DFT results

At the DFT (LDA) level, D022 zirconium trialuminide shows a wavenumber of the lowest-lying optical phonon at the Brillouin zone centre (negative if imaginary) of 127.7 cm^-1. According to PBE+D3, MgSnAl4O8 [F-43m] has an electron band mass of 2.87 mₑ. According to HSE06@PBE, ZnAl6SnN8 [Pm] (-4.5% uniaxial strain along [010]) has a theoretical VBM–CBM gap of 3.36 eV. According to HSE06@PBE, CdZn2O3 [Cm] (+2% uniaxial strain along [010], other dimensions held) has a theoretical smallest direct gap of 1.736 eV.